Simulation summary

rocksalt GeTe(100) [#225], film thickness 12.0 Å | PBE (remark: doubtful: it includes the strain energy of another functional's geometry) | E_surf: 0.1 J/m2